According to r2SCAN, MgBeGeO4 (space group Pnma, no. 62) (temperature: 300) has a lattice thermal conductivity along c at 300 K by the Boltzmann equation in r2SCAN of 19.40 W/(m K).

According to r2SCAN, Co4Sn3Ge3Te6 (space group R-3, no. 148) (temperature: 300) has a lattice thermal conductivity along c at 300 K by the Boltzmann equation in r2SCAN of 3.72 W/(m K).

At the r2SCAN+rVV10 level, AlSiSe (space group R-3m) (temperature: 300) shows a lattice thermal conductivity along c at 300 K by the Boltzmann equation in r2SCAN of 2.32 W/(m K).

According to r2SCAN, K2CuVSe2S2 (space group C2/c, no. 15) (temperature: 300) has a lattice thermal conductivity along c at 300 K by the Boltzmann equation in r2SCAN of 0.51 W/(m K).

At the r2SCAN+rVV10 level, CuAu-type InGaP2 (temperature: 300) shows a lattice thermal conductivity along c at 300 K by the Boltzmann equation in r2SCAN of 50.80 W/(m K) and a rise in the lattice thermal conductivity in r2SCAN with dispersion forces at 300 K with one isotope of each element of 3.7 %.

At the r2SCAN level, CaB2C2 (space group I4/mcm, no. 140) (temperature: 300) shows a lattice thermal conductivity along c at 300 K by the Boltzmann equation in r2SCAN of 15.68 W/(m K) and a rise in the lattice thermal conductivity in r2SCAN at 300 K with one isotope of each element of 11.4 %.

At the r2SCAN level, GaAlP2 (space group P3m1, no. 156) (temperature: 300, grain: 20) shows a lattice thermal conductivity along c at 300 K by the Boltzmann equation in r2SCAN of 44.61 W/(m K).

According to r2SCAN, CsSrSbO3 (space group P213) (temperature: 300) has a lattice thermal conductivity along c at 300 K by the Boltzmann equation in r2SCAN of 0.50 W/(m K).